Computed values

formula  space group  method  harmonic average of the effective mass of holes over crystal directions [m0]
calcium cadmium zinc telluride CaCdZn2Te4  #160  r²SCAN  0.428